With r²SCAN, we obtain for CuAlSiSe4 (space group I-4) an EFG Vzz (Cu) of 0.81 ×10²¹ V/m², a Cu quadrupolar asymmetry parameter ηQ of 0.00, a Cu quadrupolar coupling magnitude of 4.30 MHz, a Cu NQR frequency ν_NQR (highest line) of 2.15 MHz, an EFG Vzz (Al) of 0.093 ×10²¹ V/m² and an Al quadrupolar asymmetry parameter ηQ of 0.00. Calculations on MgV₂O₆ (space group #38) with r²SCAN yield an EFG Vzz (Mg) of 0.84 ×10²¹ V/m², a Mg quadrupolar asymmetry parameter ηQ of 0.97, a Mg quadrupolar coupling magnitude of 4.02 MHz and a Mg NQR frequency ν_NQR (highest line) of 1.07 MHz. With r²SCAN, we obtain for LiSbS₂ (space group #148) an EFG Vzz (Li) of 0.046 ×10²¹ V/m², a Li quadrupolar asymmetry parameter ηQ of 0.89, a Li quadrupolar coupling magnitude of 0.044 MHz, a Li NQR frequency ν_NQR (highest line) of 0.025 MHz, an EFG Vzz (Sb) of -26.6 ×10²¹ V/m² and a Sb quadrupolar asymmetry parameter ηQ of 0.38. Calculations on ZnSnF₆ (space group #163) with r²SCAN yield an EFG Vzz (Zn) of -1.28 ×10²¹ V/m², a Zn quadrupolar asymmetry parameter ηQ of 0.00, a Zn quadrupolar coupling magnitude of 3.76 MHz, a Zn NQR frequency ν_NQR (highest line) of 1.13 MHz, an EFG Vzz (Sn) of -1.54 ×10²¹ V/m² and a Sn quadrupolar asymmetry parameter ηQ of 0.00. With r²SCAN, we obtain for NaAg₄F₅ (space group #87) an EFG Vzz (Na) of 0.71 ×10²¹ V/m², a Na quadrupolar asymmetry parameter ηQ of 0.00, a Na quadrupolar coupling magnitude of 1.78 MHz, a Na NQR frequency ν_NQR (highest line) of 0.888 MHz, an EFG Vzz (Ag) of -5.50 ×10²¹ V/m² and an Ag quadrupolar asymmetry parameter ηQ of 0.39. With r²SCAN, we obtain for SrFePtO6 (space group P312) an EFG Vzz (O) of -8.39 ×10²¹ V/m², an O quadrupolar asymmetry parameter ηQ of 0.86, an O quadrupolar coupling magnitude of 5.19 MHz and an O NQR frequency ν_NQR (highest line) of 1.40 MHz. Calculations on Mg₂SnN (space group #194) with r²SCAN yield an EFG Vzz (Mg) of 1.61 ×10²¹ V/m², a Mg quadrupolar asymmetry parameter ηQ of 0.00, a Mg quadrupolar coupling magnitude of 7.73 MHz, a Mg NQR frequency ν_NQR (highest line) of 2.32 MHz, an EFG Vzz (Sn) of -24.5 ×10²¹ V/m² and a Sn quadrupolar asymmetry parameter ηQ of 0.00. With r2SCAN+U, we obtain for Y₂MgMnO₆ (space group #14) an EFG Vzz (Mn) of 1.20 ×10²¹ V/m², a Mn quadrupolar asymmetry parameter ηQ of 0.34, a Mn quadrupolar coupling magnitude of 9.55 MHz and a Mn NQR frequency ν_NQR (highest line) of 2.80 MHz. With r²SCAN, we obtain for Au₈Al₂Ge (space group #12) an EFG Vzz (Al) of 1.45 ×10²¹ V/m², an Al quadrupolar asymmetry parameter ηQ of 0.69, an Al quadrupolar coupling magnitude of 5.13 MHz, an Al NQR frequency ν_NQR (highest line) of 1.43 MHz, an EFG Vzz (Ge) of 7.38 ×10²¹ V/m² and a Ge quadrupolar asymmetry parameter ηQ of 0.21. Calculations on Ca2YMg6 (space group P6/mmm) with r²SCAN yield an EFG Vzz (Ca) of -0.23 ×10²¹ V/m², a Ca quadrupolar asymmetry parameter ηQ of 0.00, a Ca quadrupolar coupling magnitude of 0.229 MHz, a Ca NQR frequency ν_NQR (highest line) of 0.049 MHz, an EFG Vzz (Y) of -1.63 ×10²¹ V/m² and an Y quadrupolar asymmetry parameter ηQ of 0.00. Calculations on Sr3AsN (space group Pm-3m) with r2SCAN+rVV10 yield an EFG Vzz (Sr) of -23.1 ×10²¹ V/m², a Sr quadrupolar asymmetry parameter ηQ of 0.00, a Sr quadrupolar coupling magnitude of 171 MHz, a Sr NQR frequency ν_NQR (highest line) of 28.4 MHz, an EFG Vzz (As) of 0.00 ×10²¹ V/m² and an EFG Vzz (N) of 0.00 ×10²¹ V/m². Calculations on GdBiO₄ (space group #14) with r²SCAN yield an EFG Vzz (Gd) of 10.6 ×10²¹ V/m², a Gd quadrupolar asymmetry parameter ηQ of 0.65, a Gd quadrupolar coupling magnitude of 327 MHz, a Gd NQR frequency ν_NQR (highest line) of 175 MHz, an EFG Vzz (Bi) of 11.9 ×10²¹ V/m² and a Bi quadrupolar asymmetry parameter ηQ of 0.45. With r²SCAN, we obtain for NbPd₃ (space group #194) an EFG Vzz (Nb) of -7.72 ×10²¹ V/m², a Nb quadrupolar asymmetry parameter ηQ of 0.00, a Nb quadrupolar coupling magnitude of 59.7 MHz, a Nb NQR frequency ν_NQR (highest line) of 9.95 MHz, an EFG Vzz (Pd) of 7.30 ×10²¹ V/m² and a Pd quadrupolar asymmetry parameter ηQ of 0.00. Calculations on Sc₂Ni₆Si (space group #12) with r²SCAN yield an EFG Vzz (Sc) of 0.72 ×10²¹ V/m², a Sc quadrupolar asymmetry parameter ηQ of 0.17, a Sc quadrupolar coupling magnitude of 3.85 MHz, a Sc NQR frequency ν_NQR (highest line) of 0.823 MHz, an EFG Vzz (Si) of -3.50 ×10²¹ V/m² and a Si quadrupolar asymmetry parameter ηQ of 0.17. Calculations on La₃RhO₇ (space group #63) with r²SCAN yield an EFG Vzz (Rh) of 13.7 ×10²¹ V/m² and a Rh quadrupolar asymmetry parameter ηQ of 0.95. With r²SCAN, we obtain for LaCH (space group #12) an EFG Vzz (H) of -0.13 ×10²¹ V/m², a H quadrupolar asymmetry parameter ηQ of 0.59, a H quadrupolar coupling magnitude of 0.0086 MHz and a H NQR frequency ν_NQR (highest line) of 0.0078 MHz.